Compound  Space group  Case  Functional  Result
PtLaI  P2_13  -  DFT-r2SCAN  theoretical density 7.96 g/cm3; energy relative to competing phases 325 meV/atom; E_coh 4.79 eV/atom
(331) InRhSc4 surface  F-43m  -  DFT-PBEsol  surface energy σ 1.4 J m⁻²
AcHg6  P4/mmm  (113) surface  DFT-r2SCAN  surface energy σ 0.5 J m⁻²
HgGa4As4S  I-4  temperature: 300, grain: 20, mass of: Hg, mass: 69.7  Boltzmann equation in r2SCAN+rVV10, with Hg's mass set to 69.7  r2SCAN Boltzmann-transport lattice thermal conductivity κ_lat at room temperature, averaged over x, y and z, with the mass of one element artificially changed 5.81 W m-1 K-1; maximum directional κL at room temperature from the r2SCAN phonon Boltzmann transport equation with one element's mass modified 5.93 W m-1 K-1; κ_lat along the lowest-conductivity axis (T = 300 K, BTE, r²SCAN, mass of one atomic species changed) 5.75 W m-1 K-1; κL,max/κL,min at room temperature (r²SCAN, BTE, mass of one element modified) 1.03; orientationally averaged lattice thermal conductivity κl at room temperature with monoisotopic elements and mass substitution on one species (Peierls–Boltzmann equation, r2SCAN) 5.83 W m-1 K-1; average phonon linewidth-to-frequency ratio at room temperature from the r2SCAN Boltzmann transport equation with the mass of one element modified 1.54 %